We ran r2SCAN+rVV10 on the added Ga atom (originally bonded to 6 F) carrying 2 HCOO (the surface has 2 F fewer) on GaF$_{3}$ (01$\bar{1}$2) with one GaF$_{3}$ unit added (lateral cell area of 2.01 nm²) (remark: a state may be metastable) and found that its Bader charge q of the gallium atom is 2.15 e, its summed ligand Bader charge is -1.26 e, its outward shift of the Ga atom is 0.56 Å, its shortest Ga–surface bond length is 1.93 Å and its number of surface bonds retained by the Ga atom is 2.